formula  symmetry  method  position of the reflectivity dip [nm]  reflectance at the dip minimum [%]
ScCu2Zn9  P6/mmm, #191  r2SCAN  460  64
CrRhZnGa  F-43m, #216  r2SCAN  690  43
TiPd2Al3  P4/mmm, #123  r2SCAN  440  41
Sc2PtAu6  C2/m  r2SCAN  400  46